Calculated properties

With r2SCAN+D3(BJ), we obtain for HfSnSe2Te2 in P3m1 (at 1.5 GPa) a calculated band gap of 0.0 eV.

Calculations on V6CrGe in Pm-3 (-2.4% uniaxial strain along [001]) with r2SCAN meta-GGA yield a DOS within ~0.2 eV of EF of 0.795 states/eV per atom, an energy relative to the unstrained structure of 6.922 meV per atom and a σ (uniaxial, tension positive) of -6.853 GPa.

Calculations on CuIn4MnSe8 in #160 with HSE06 hybrid DFT yield a mean atomic volume of 25 Å^3/atom.

With rVV10, we obtain for SiH3F2NOS in P-1 (at 0.5 GPa) a mean atomic volume of 13 Å^3/atom.